DFT results

tetragonal Cu9AuSn2 [P4/mmm, tetragonal], in the Pd9AuSn2 lattice | r²SCAN | bulk modulus B: 46 GPa